Simulation summary

Within LDA, trigonal Ni2Li7 [P-31m, trigonal] (remark: without LO-TO splitting) is found to have a highest zone-center phonon of 518 cm⁻¹.
Within AM05, CoPt2 [Immm] (spins parallel) is found to have a theoretical band gap of 0.00 eV.
orthorhombic ordered In0.875Al0.125Sb [Amm2, orthorhombic] (-1% uniaxial strain parallel to [010]) was studied in HSE06, where its theoretical band gap equals 0.50 eV.
In the lab, CdS (wurtzite, zincblende) shows an electron mass of 0.21 m_e (300 K). Within HISS+SOC, CdS [P3m1] is found to have an electron effective mass of 0.19 electron masses.
Within GW (G₀W₀@PBEsol), rhombohedral YNaO2 [R-3m, rhombohedral] is found to have a theoretical band gap of 6.26 eV.
beta-Li3N (+4.5% [11-20]/[1-100] shear strain) was studied in HSE06, where its theoretical smallest direct gap equals 3.359 eV, its hole mass (harmonic mean over directions) equals 1.035 m_e, its energy relative to the unstrained cell equals 2.468 meV/atom and its shear stress equals 2.013 GPa.
Within LDA, trigonal Nb3CrC2N2 [P3m1, trigonal] is found to have a theoretical band gap of 0.00 eV.
Ga2Si2O7 [C2/m] was studied in SCAN, where its electron effective mass equals 0.39 electron masses.
orthorhombic InZn2La [Pmma, orthorhombic] was studied in PBEsol, where its formation energy equals -0.40 eV per atom.
Within LDA, orthorhombic GaB3N4 [Imm2, orthorhombic] (under 8 GPa) is found to have a theoretical smallest direct gap of 1.857 eV.
Within HSE06, trigonal ordered Hf1.5Zr3Ti1.5FeSe2 [P31m, trigonal] (under 3 GPa) is found to have a volume of 17.8 Å³ per atom.
monoclinic Au2Cs3I [C2/m, monoclinic] (Immm configuration) was studied in PBEsol, where its theoretical band gap equals 2.64 eV.